First-principles data

substrate-free HfO2 film 6 cation layers thick, cut parallel to the (110) plane of the tetragonal P42/nmc crystal, indices for (a, b, c) = (3.6, 3.6, 5.2) Å, 2 NH3(ads) per 26 Å² on each side by HSE06 on r2SCAN+rVV10 geometries (remark: not checked against measurements; the film left that phase as it relaxed, and what it became depends on the search; the phase may yet survive in DFT) -> surface excess energy per unit area relative to the parent crystal and gaseous NH3 at 0 K, averaged over both sides 0.321 J/m2, formation energy relative to monoclinic P21/c bulk and gas-phase NH3 at 0 K 241.4 meV per cation
substrate-free Hf0.5Zr0.5O2 film 8 cation layers thick, cut parallel to the (100) plane of the tetragonal P42/nmc crystal, Miller indices referred to a 3.6 × 3.6 × 5.2 Å cell, alternating Hf and Zr planes, 1×2 supercell, clean surfaces by one-shot HSE06 on r2SCAN+rVV10 orbitals and geometries (remark: not checked against measurements; the film left that phase as it relaxed, and what it became depends on the search) -> surface excess energy per unit area relative to the parent crystal, averaged over both sides 1.168 J/m2, ΔE vs. bulk monoclinic (P21/c) 463.7 meV per cation
a free-standing (101) film of 6 cation layers cut from polar orthorhombic (Pca21) ZrO2, polar axis c, bare by LDA on r2SCAN+rVV10 geometries (remark: not checked against measurements; includes the effect of the field from its faces' net charge; it may have no barrier to the lower form; only metastable) -> surface excess energy per unit area relative to the parent crystal, averaged over both sides 1.921 J/m2, ΔE vs. bulk monoclinic (P21/c) 781.0 meV per cation